Computed values

ωB97X-D3(BJ) predicts that gaseous HfOF (name: fluorooxohafnium) has a Hirshfeld charge on the Hf atom of 0.79 e, a Hirshfeld charge on the O atom of -0.50 e, a Hirshfeld charge on the F atom of -0.29 e, a Hirshfeld spin population on the Hf atom of 0.99, a Hirshfeld spin population on the O atom of 0.00 and a Hirshfeld spin population on the F atom of 0.01. r2SCAN on r2SCAN+rVV10 geometries predicts that a Si atom (in C6H19N3Si; bonded to 3 N, and to O of the surface) of reacted SiH(NMe2)3 (rearranged) on Ir(111)-(2×2) with 0.25 ML of O in fcc sites (adsorption density 0.98 nm⁻²) (remark: other products may be lower) has a Bader charge of Si (ground state) of 3.07 e. r2SCAN predicts that an In atom (bonded to 5 O; 2.59 Å from the defect) at interstitial H (charge +1; as a hydroxyl; nearest metals Zn at 2.5 Å, Ga at 2.5 Å, In at 2.6 Å, In at 3.4 Å and In at 3.4 Å) in amorphous InGaZnO₄ (remark: not checked against measurements; a learned potential made the glass; without the cell's charged background, about 0.2 eV higher per unit of positive charge; with the core hole its sign may differ) has an initial-state In 1s binding-energy shift (relative to its element's mean in the defect-free film) of 0.18 eV and an initial-state In 1s binding-energy shift (relative to the same atom without the defect) of 0.51 eV. optB88-vdW//r2SCAN+rVV10 gives the reaction RuCp2 → C10H9Ru* + H* (by C-H scission, with the H going to the surface's N; RuCp2 = bis(cyclopentadienyl)ruthenium) at a full inhibitor layer of 3-hexyne (bound by hexyne → C6H9* + ½ H2; 2.8 per nm²) on bare TiN(100) surface (lateral cell area: 1.78 nm²) (remark: not checked against measurements; a spectator ligand has slipped on or left its metal) a reaction energy (from the separated reactants to the adsorbed products) of 2.32 eV. optB88-vdW//rev-vdW-DF2 gives the reaction MoO2Cl2* → MoO2Cl* + Cl* on Mo(110) precovered with 10.7 Si per nm² (1.12 nm² cell) (remark: the same calculation in rev-vdW-DF2 missed its lab check on clean surfaces' barriers; an adsorbed state may be short-lived) an activation barrier from the adsorbed reactant of 0.28 eV. LAK + Boltzmann transport with a constant mean free path gives YOsB4 (Pbam) (r2SCAN structure, axes c < a < b) (remark: not checked against measurements) a transverse orbital magnetoresistance Δρ/ρ (averaged over three axes, with field times mean free path at 100 T nm) of 1.8 %, a transverse orbital magnetoresistance Δρ/ρ (averaged over three axes, with field times mean free path at 1000 T nm) of 50 %, a longitudinal orbital magnetoresistance Δρ/ρ (averaged over three axes, with field times mean free path at 100 T nm) of 0.64 % and a longitudinal orbital magnetoresistance Δρ/ρ (averaged over three axes, with field times mean free path at 1000 T nm) of 12 %. r2SCAN predicts that a substitutional nickel impurity at the silicon site (Ni_{Si}) in TiSi₂ (Cmcm) (Si 4c site with nearest-neighbor Si at 2.51 Å) (remark: not checked against measurements) has a formation energy relative to that of Ni's most stable site (extreme Ti-rich limit, where a native defect costs no energy) of 0.00 eV, a formation energy relative to that of Ni's most stable site (extreme Si-rich limit, where a native defect costs no energy) of 0.39 eV and a formation energy relative to that of Ni's most stable site (chemical potentials midway between their two extremes) of 0.00 eV. r2SCAN-D4//ωB97X-D3(BJ) predicts that the WCl₅···Si(CH₃)(OSiH₃)₃ reactant complex on the gas-phase pathway to W(CH₃)Cl₄ + SiCl(OSiH₃)₃ (doublet; second reactant: a molecular model of a methyl; surface modeled: a low-k organosilicate) (remark: not checked against measurements; strong spin-orbit coupling is left out) has an enthalpy at 298 K relative to the separated reactants of -40.7 kJ/mol. r2SCAN predicts that Mn migration by the interstitial mechanism in Ti2N (P42/mnm) has a magnetic moment of Mn (in the lowest state) of 0.93 μB, a relaxation volume (in the lowest state) of 9.9 Å³, a shortest Mn-Ti distance (in the lowest state) of 2.05 Å and a shortest Mn-N distance (in the lowest state) of 2.10 Å. RPBE gives Heusler InCu₂Sc (remark: not checked against measurements) an electron-phonon coupling constant λ of 0.295, a transport electron-phonon coupling constant λ_tr of 0.326 and a logarithmic average phonon energy ω_log of 12.5 meV. rev-vdW-DF2 predicts that solid Ga2(NMe2)4(Me)2 (molecular crystal in P21/c with Z = 4 in the primitive cell, ordered approximant of a disordered structure) has a density of 1.434 g/cm³, a lattice constant along the unique axis of 15.182 Å and a lowest optical phonon wavenumber at Γ of 21 cm-1. r2SCAN-D4//PBE0-D3(BJ) gives the gas-phase reaction Al(CH2CHCH2)(N(CH3)2)2 → Al(CH2CHCH2)(N(CH3)2) + N(CH3)2 (remark: not checked against measurements) a reaction enthalpy at 298 K of 335.3 kJ/mol. ωB97M-V//ωB97X-D3(BJ) gives gaseous La(SiH3)Cl2 (name: dichloro(silyl)lanthanum) a La 5d share of the extra electron's orbital in the relaxed anion of 54 %, a La 6s share of the extra electron's orbital in the relaxed anion of 36 %, a share of the extra electron's orbital in the relaxed anion that lies outside the free atoms' occupied shells of 10 % and a root-mean-square radius of the extra electron's orbital in the relaxed anion of 2.3 Å. HISS gives a silicon vacancy (V_{Si}) in beta-Si₃N₄ (P6₃/m) (total magnetization (μB): 2 for q = 0, 1 for q = -1) a mass-weighted displacement ΔQ between the charge states (0/-1) of 1.00 amu^½ Å and a largest displacement of an atom between the charge states (0/-1) of 0.10 Å. PBEsol on r2SCAN geometries predicts that the recoil ejection of O from the surface of bare amorphous HfO2 (O knocked outward at 0° to the surface normal, no atom higher, 2 O-Hf bonds to the substrate, 1.19 nm² supercell at 0 K) (remark: not checked against measurements; a learned potential made the glass) has a frozen-atom removal energy (to take neutral O far away with every atom frozen) of 9.90 eV. HSE06 predicts that missing O atom near the interface of a HfSiO₄ film on Si(001) (defect 0.4 Å deep in amorphous HfSiO₄ from its interface (no. 1) with the top surface of (001)-oriented Si, at a site with bonds to 1 Hf and 1 Si) (remark: one site in one model; one charge is only metastable; a lower structure may be missing; this method missed its lab check; includes rebonding) has a vertical level above valence band of Si (charge +2 to +1) of 0.82 eV, a relaxation energy after the vertical transition (charge +2 to +1) of 0.85 eV and a mass-weighted displacement ΔQ between the charge states (+2/+1) of 9.2 amu^½ Å.